HSE06 on r²SCAN geometries run on low-density amorphous InGaZnO4 (4.75 g/cm³), O atom (of a hydroxyl; neighbours Ga at 1.88 Å (which has 3 O), In at 2.21 Å (6 O); H at 0.964 Å; 0.96 Å from the defect) at an O vacancy holding two H (charge +2; as one H on metal and a hydroxyl; the missing O was bonded to 1 In, 1 Ga and 1 Zn; nearest metals Ga at 1.8 Å, In at 2.1 Å, Zn at 2.6 Å, Ga at 3.1 Å and Zn at 3.8 Å) (remark: such values missed their lab check; a learned potential made the glass; the sign means little, as η is near 1) finished: ¹⁷O NMR quadrupolar coupling parameter C_Q = 7.60 MHz, EFG asymmetry parameter η = 0.88